Calculated properties

With r2SCAN meta-GGA, we obtain for Na2Pb2Se3 (space group #12) a mh* (harmonic average over directions) of 0.377 m₀. Calculations on K2AuLiS2 (space group #12) with HSE06 hybrid DFT yield a me* of 0.58 m₀.